Calculated properties

formula  case  method  result
post-reactive complex for SiBr2(CH3)2 + Al(CH3)3 → SiBr(CH3)3 + Al(CH3)2Br (ligand exchange, gas phase)  singlet spin state  ωB97X-D3(BJ)  silicon–bromine distance for the bond that the reaction cleaves 4.03 Å; silicon-bromine bond order from Mayer analysis for the bond that the reaction breaks 0.00; aluminum–carbon distance for the bond that the reaction cleaves 3.98 Å; aluminum-carbon bond order from Mayer analysis for the bond that the reaction breaks 0.00; r_Si–C (bond formed during the reaction) 1.85 Å; Mayer bond order of the Si–C bond formed in the reaction 1.19
gas-phase TS for protolytic formation of SiH2Br2 from SiHBr3 and H2 with release of HBr  singlet reaction channel  ωB97X-D3(BJ)  r(Si–Br) for the bond being broken 2.61 Å; Mayer bond order of the breaking Si–Br bond 0.65; breaking H–H bond length 0.92 Å; Mayer bond order (MBO) of the H–H bond being broken 0.44; length of the forming Si–H bond 1.67 Å; MBO of the forming Si–H bond 0.44